r2SCAN+SOC predicts that grumiplucite (HgBi2S4) (remark: The undoped crystal's own electrons and holes change the coefficient by 10 μV/K or more up to 10¹⁸ per cm³ at 900 K, and the second set's often at heavier doping and lower temperature too. Those values hang on the gap, and on giving electrons and holes the same relaxation time. r2SCAN usually makes a gap too narrow. HSE06 gives these bands a gap of 1.35 eV) has a ratio of electrical conductivity to relaxation time along the highest-conductivity axis at 600 K without doping of 0.00029 ×10¹⁸ per Ω m s, a ratio of electrical conductivity to relaxation time along the highest-conductivity axis at 900 K without doping of 0.016 ×10¹⁸ per Ω m s, an undoped conductivity-to-relaxation-time ratio in the second most conductive principal direction at 600 K of 0.00022 ×10¹⁸ per Ω m s, an undoped conductivity-to-relaxation-time ratio in the second most conductive principal direction at 900 K of 0.011 ×10¹⁸ per Ω m s, an electrical conductivity divided by relaxation time (undoped, third-best conducting axis, 600 K) of 0.00016 ×10¹⁸ per Ω m s and an electrical conductivity divided by relaxation time (undoped, third-best conducting axis, 900 K) of 0.0076 ×10¹⁸ per Ω m s.
HSE06+SOC gives Ag2HgSiSe4 (space group I-42m) an intrinsic σ/τ along the a axis at 600 K of 0.00078 ×10¹⁸ per Ω m s, an intrinsic σ/τ along the a axis at 900 K of 0.030 ×10¹⁸ per Ω m s, an intrinsic σ/τ along c at 600 K of 0.00052 ×10¹⁸ per Ω m s and an intrinsic σ/τ along c at 900 K of 0.020 ×10¹⁸ per Ω m s.
r2SCAN+SOC predicts that ZrGeSe3S (space group Cmc21) (remark: The undoped crystal's own electrons and holes change the coefficient by 10 μV/K or more up to 10¹⁸ per cm³ at 900 K, and the second set's often at heavier doping and lower temperature too. Those values hang on the gap, and on giving electrons and holes the same relaxation time. r2SCAN usually makes a gap too narrow. HSE06 gives these bands a gap of 1.24 eV) has a σ/τ at zero doping and T = 600 K of 0.0011 ×10¹⁸ per Ω m s and a σ/τ at zero doping and T = 900 K of 0.035 ×10¹⁸ per Ω m s.
r2SCAN+SOC gives BiCa2BaAs (space group P4mm, No. 99) an intrinsic σ/τ along the a axis at 900 K of 0.0020 ×10¹⁸ per Ω m s and an intrinsic σ/τ along c at 900 K of 0.0010 ×10¹⁸ per Ω m s.
r2SCAN+SOC gives Ag5InF8 (space group C2/m) (remark: The undoped crystal's own electrons and holes change the coefficient by 10 μV/K or more up to 10¹⁸ per cm³ at 600 K and up to 10²⁰ at 900 K, and the second set's often at heavier doping and lower temperature too. Those values, of which some even have their sign reversed, hang on the gap, and on giving electrons and holes the same relaxation time. r2SCAN usually makes a gap too narrow. HSE06 gives these bands a gap of 2.23 eV; The holes are so heavy that they may hop rather than move in bands, which the calculation assumes) a ratio of electrical conductivity to relaxation time along the highest-conductivity axis at 600 K without doping of 0.0063 ×10¹⁸ per Ω m s, a ratio of electrical conductivity to relaxation time along the highest-conductivity axis at 900 K without doping of 0.15 ×10¹⁸ per Ω m s, an undoped conductivity-to-relaxation-time ratio in the second most conductive principal direction at 600 K of 0.0056 ×10¹⁸ per Ω m s, an undoped conductivity-to-relaxation-time ratio in the second most conductive principal direction at 900 K of 0.14 ×10¹⁸ per Ω m s, an electrical conductivity divided by relaxation time (undoped, third-best conducting axis, 600 K) of 0.0048 ×10¹⁸ per Ω m s and an electrical conductivity divided by relaxation time (undoped, third-best conducting axis, 900 K) of 0.12 ×10¹⁸ per Ω m s.
HSE06+SOC predicts that ZrPdGe (space group Pnma) has a σ/τ at zero doping and T = 300 K of 19 ×10¹⁸ per Ω m s, a σ/τ at zero doping and T = 600 K of 23 ×10¹⁸ per Ω m s and a σ/τ at zero doping and T = 900 K of 28 ×10¹⁸ per Ω m s.
r2SCAN+SOC gives Pd2BaP4 (space group I4/mmm, No. 139) (remark: The undoped crystal's own electrons and holes change the coefficient by 10 μV/K or more up to 10²¹ per cm³ at 300 K, up to 10²¹ at 600 K and up to 10²¹ at 900 K, and the second set's often at heavier doping and lower temperature too. Those values hang on the overlap, and on giving electrons and holes the same relaxation time. r2SCAN can close a real gap. HSE06 gives these bands no gap) an intrinsic σ/τ along the a axis at 300 K of 190 ×10¹⁸ per Ω m s, an intrinsic σ/τ along the a axis at 600 K of 190 ×10¹⁸ per Ω m s, an intrinsic σ/τ along the a axis at 900 K of 200 ×10¹⁸ per Ω m s, an intrinsic σ/τ along c at 300 K of 130 ×10¹⁸ per Ω m s, an intrinsic σ/τ along c at 600 K of 130 ×10¹⁸ per Ω m s and an intrinsic σ/τ along c at 900 K of 130 ×10¹⁸ per Ω m s.
HSE06+SOC predicts that AgLaBaTeS2 (space group Cmcm, No. 63) has a σ/τ at zero doping and T = 900 K of 9.4e-05 ×10¹⁸ per Ω m s.
HSE06+SOC predicts that RhBa4SbO8 (space group Cmmm, No. 65) has a σ/τ at zero doping and T = 900 K of 0.00015 ×10¹⁸ per Ω m s.
r2SCAN+SOC gives Ag2HgSiTe2Se2 (space group C2) (remark: The undoped crystal's own electrons and holes change the coefficient by 10 μV/K or more up to 10¹⁸ per cm³ at 600 K and up to 10¹⁹ at 900 K, and the second set's often at heavier doping and lower temperature too. Those values, of which some even have their sign reversed, hang on the gap, and on giving electrons and holes the same relaxation time. r2SCAN usually makes a gap too narrow. HSE06 gives these bands a gap of 0.88 eV) an electrical conductivity divided by relaxation time (undoped, third-best conducting axis, 300 K) of 5.8e-05 ×10¹⁸ per Ω m s, an electrical conductivity divided by relaxation time (undoped, third-best conducting axis, 600 K) of 0.025 ×10¹⁸ per Ω m s and an electrical conductivity divided by relaxation time (undoped, third-best conducting axis, 900 K) of 0.24 ×10¹⁸ per Ω m s.
r2SCAN+SOC gives Hg2Ge2As3P (space group C2) (remark: The undoped crystal's own electrons and holes change the coefficient by 10 μV/K or more up to 10¹⁹ per cm³ at 300 K, up to 10¹⁹ at 600 K and up to 10²⁰ at 900 K, and the second set's often at heavier doping and lower temperature too. Those values, of which some even have their sign reversed, hang on the gap, and on giving electrons and holes the same relaxation time. r2SCAN usually makes a gap too narrow. HSE06 gives these bands a gap of 0.04 eV) a ratio of electrical conductivity to relaxation time along the highest-conductivity axis at 300 K without doping of 0.83 ×10¹⁸ per Ω m s, a ratio of electrical conductivity to relaxation time along the highest-conductivity axis at 600 K without doping of 2.3 ×10¹⁸ per Ω m s, a ratio of electrical conductivity to relaxation time along the highest-conductivity axis at 900 K without doping of 4.0 ×10¹⁸ per Ω m s, an undoped conductivity-to-relaxation-time ratio in the second most conductive principal direction at 300 K of 0.38 ×10¹⁸ per Ω m s, an undoped conductivity-to-relaxation-time ratio in the second most conductive principal direction at 600 K of 1.4 ×10¹⁸ per Ω m s and an undoped conductivity-to-relaxation-time ratio in the second most conductive principal direction at 900 K of 2.8 ×10¹⁸ per Ω m s.
r2SCAN+SOC gives ordered Ba0.5Sr1.5Sn (space group Pmc2_1, No. 26) (remark: The undoped crystal's own electrons and holes change the coefficient by 10 μV/K or more up to 10¹⁹ per cm³ at 600 K and up to 10²⁰ at 900 K, and the second set's often at heavier doping and lower temperature too. Those values, of which some even have their sign reversed, hang on the gap, and on giving electrons and holes the same relaxation time. r2SCAN usually makes a gap too narrow. HSE06 gives these bands a gap of 0.55 eV) an intrinsic σ/τ along the a axis at 300 K of 0.00083 ×10¹⁸ per Ω m s, an intrinsic σ/τ along the a axis at 600 K of 0.15 ×10¹⁸ per Ω m s, an intrinsic σ/τ along the a axis at 900 K of 1.0 ×10¹⁸ per Ω m s, a relaxation-time-normalized electrical conductivity of the undoped crystal parallel to the b axis at 300 K of 0.00012 ×10¹⁸ per Ω m s, a relaxation-time-normalized electrical conductivity of the undoped crystal parallel to the b axis at 600 K of 0.025 ×10¹⁸ per Ω m s and a relaxation-time-normalized electrical conductivity of the undoped crystal parallel to the b axis at 900 K of 0.21 ×10¹⁸ per Ω m s.
HSE06+SOC gives HgAgSbSe2 (space group P2_1/m, No. 11) a ratio of electrical conductivity to relaxation time along the highest-conductivity axis at 300 K without doping of 0.0049 ×10¹⁸ per Ω m s, a ratio of electrical conductivity to relaxation time along the highest-conductivity axis at 600 K without doping of 0.50 ×10¹⁸ per Ω m s, a ratio of electrical conductivity to relaxation time along the highest-conductivity axis at 900 K without doping of 2.9 ×10¹⁸ per Ω m s, an undoped conductivity-to-relaxation-time ratio in the second most conductive principal direction at 300 K of 0.0048 ×10¹⁸ per Ω m s, an undoped conductivity-to-relaxation-time ratio in the second most conductive principal direction at 600 K of 0.38 ×10¹⁸ per Ω m s and an undoped conductivity-to-relaxation-time ratio in the second most conductive principal direction at 900 K of 1.9 ×10¹⁸ per Ω m s.
HSE06+SOC predicts that Cd4ZnTe5 (space group R3m) has an intrinsic σ/τ along the a axis at 900 K of 0.0014 ×10¹⁸ per Ω m s.
r2SCAN+SOC gives Bi2MgBa2 (space group Ibam, No. 72) (remark: The undoped crystal's own electrons and holes change the coefficient by 10 μV/K or more up to 10¹⁸ per cm³ at 600 K and up to 10¹⁹ at 900 K, and the second set's often at heavier doping and lower temperature too. Those values hang on the gap, and on giving electrons and holes the same relaxation time. r2SCAN usually makes a gap too narrow. HSE06 gives these bands a gap of 0.51 eV) a σ/τ at zero doping and T = 300 K of 0.00050 ×10¹⁸ per Ω m s, a σ/τ at zero doping and T = 600 K of 0.080 ×10¹⁸ per Ω m s and a σ/τ at zero doping and T = 900 K of 0.60 ×10¹⁸ per Ω m s.
r2SCAN+SOC predicts that GaBa2GeN (space group P2_1/m, No. 11) (remark: The undoped crystal's own electrons and holes change the coefficient by 10 μV/K or more up to 10¹⁹ per cm³ at 300 K, up to 10²⁰ at 600 K and up to 10²⁰ at 900 K, and the second set's often at heavier doping and lower temperature too. Those values hang on the gap, and on giving electrons and holes the same relaxation time. r2SCAN usually makes a gap too narrow. HSE06 gives these bands a gap of 0.37 eV) has an electrical conductivity divided by relaxation time (undoped, third-best conducting axis, 300 K) of 0.099 ×10¹⁸ per Ω m s, an electrical conductivity divided by relaxation time (undoped, third-best conducting axis, 600 K) of 0.73 ×10¹⁸ per Ω m s and an electrical conductivity divided by relaxation time (undoped, third-best conducting axis, 900 K) of 1.7 ×10¹⁸ per Ω m s.